* Co2Sc5 (C2/c): r²SCAN ρ_calc 4.14 g cm⁻³, E_hull (compound itself excluded from the hull) 38 meV atom⁻¹, cohesion energy 4.36 eV atom⁻¹, density of states at the Fermi level 1.12 per eV per atom
* C40 Sn2Hf: the Boltzmann equation for a metal (r2SCAN, scaled by Ziman's formula, with PBEsol's spin-orbit correction) electron-phonon resistivity at 77 K in the Ziman approximation 4.01 μΩ-cm